First-principles data

GaN(0001) with three Cl for every four top Ga atoms, one impact of a neutral 25 eV Xe atom, incident at 90° to the surface plane, undeflected path 1.42 Å from Cl and 0.16 Å from Ga, respectively 1.8 Å above and 0.1 Å below the highest host atom, depth positive below that atom, target temperature 0 K by r²SCAN molecular dynamics (remark: one trajectory, not a mean) => lattice kinetic energy of the slab at time 1.3 fs 0.00 eV, lattice kinetic energy of the slab at time 11.6 fs 0.00 eV, lattice kinetic energy of the slab at time 22.3 fs 0.01 eV, lattice kinetic energy of the slab at time 33.1 fs 0.27 eV, lattice kinetic energy of the slab at time 46.7 fs 3.09 eV, lattice kinetic energy of the slab at time 62.3 fs 5.29 eV